| Compound | Case | Functional | Remark | TS Hf···O distance, shorter reacting contact [angstrom] | TS Hf···O distance, longer reacting contact [angstrom] | TS Cl···Hf distance, shorter reacting contact [angstrom] | TS Cl···Hf distance, longer reacting contact [angstrom] |
|---|---|---|---|---|---|---|---|
| amorphous HfO2 with 6.7 OH/nm² | reaction HfCl4 → HfCl3* + Cl* at a full inhibitor layer of 1,2,4-triazole (bound by triazole + OH* → C2H2N3* + H2O; 4.2 per nm²), less one molecule per cell,, 1.19 nm² cell | r2SCAN+rVV10 | an unconfirmed saddle; one patch of a glass that a learned potential made | 2.07 | 3.37 | 2.58 | 2.89 |